DFT results

monoclinic BeZn5S4Te2 in No. 8 by r2SCAN (remark: without LO-TO splitting) -> ω_max(Γ) 476 cm^-1
LiZrPdAl in F-43m by PET-OMAD-S (machine-learned potential) -> enthalpy of formation -0.61 eV per atom
RbErTe2 in R-3m by MACE-MPA-0 (machine-learned potential) -> B0 26 GPa
rhombohedral ZnInAsSe in No. 160 by MACE-MPA-0 (machine-learned potential) -> minimum optical phonon frequency ω_min at the Γ point (imaginary modes negative) 43.58 cm^-1
MgZnSe2 in P-4m2, 1 + 1 superlattice by PBEsol -> isotropic average of the lattice thermal conductivity tensor at 300 K 12.64 W m-1 K-1, κph(300 K) perpendicular to the c axis 13.48 W m-1 K-1, κL along the c axis at 300 K 10.98 W m-1 K-1, orientation-averaged phonon thermal conductivity at 300 K for isotopically pure material 13.26 W m-1 K-1
Ni2Al3 in I4/mmm by HSE06 -> enthalpy of formation -0.58 eV per atom [measured: Ni2Al3 (P-3m1): formation enthalpy = -67.5 kcal/mol (298 K)]
triclinic BaAu2HfSe3S in No. 1 by r2SCAN -> hole effective mass (harmonic mean over directions) 0.632 m0, arithmetic mean of the Voigt and Reuss shear moduli 8.63 GPa, Young's modulus (Voigt–Reuss–Hill average) 23.37 GPa, Hill-averaged Poisson ratio 0.354, polycrystalline longitudinal sound velocity 2.317 km/s
orthorhombic BaYZn4 in No. 71 by LDA -> DOS near EF (about ±0.2 eV) 0.770 states/eV per atom